DFT results

scandium molybdenum oxide (Sc6MoO12) (R-3) | r²SCAN | E_form: -3.49 eV atom⁻¹
Li2SrGeTe4 (I-42m) | r²SCAN | E_form: -0.98 eV atom⁻¹
βII-Li3VO4 | HSE06 | E_form: -2.45 eV atom⁻¹
orthorhombic PdS2 (Pbca) | r2SCAN+rVV10 | E_form: -0.35 eV atom⁻¹ [measured: formation enthalpy -78.211 kJ/mol (298 K)]
In2O3 (Pbcn) | r²SCAN | E_form: -1.81 eV atom⁻¹ [measured: In2O3 (Ia-3): formation enthalpy -1.919 eV/atom (298 K)]
Ca3LaCr2Ti2O12 (P1) | r2SCAN+U | E_form: -3.18 eV atom⁻¹
samarium cobalt germanide (SmCo2Ge2) (I4/mmm) | r²SCAN | E_form: -0.56 eV atom⁻¹
barium indium oxide (BaIn2O4) (Pnma) | r2SCAN+rVV10 | E_form: -2.25 eV atom⁻¹
intermetallic Ca4GdBi3 (P-6c2) | r²SCAN | E_form: -0.97 eV atom⁻¹
intermetallic Ta2NiRh5 (Pbam) | revTPSS | E_form: -0.57 eV atom⁻¹
Sc2Cu2P3 (C2/m) | r²SCAN | E_form: -1.00 eV atom⁻¹
FeSbO4 (I41md) | r2SCAN+U | E_form: -1.69 eV atom⁻¹